Formula	System	Theory	Height difference Δz between the highest and lowest atoms [angstrom]	Average outward breathing displacement of the defect's nearest neighbours [angstrom]	Maximum host-atom displacement Δr_max [angstrom]
BiIr2NbS8	neutral vacant iridium site (Va_Ir) (site 2 of 2) in a sheet, calculated in a cell of 36 atoms	r²SCAN	3.376	0.124	0.601
AlN	neutral vacant aluminum site (Va_Al) in a sheet, calculated in a cell of 32 atoms	PBEsol	0.000	0.089	0.089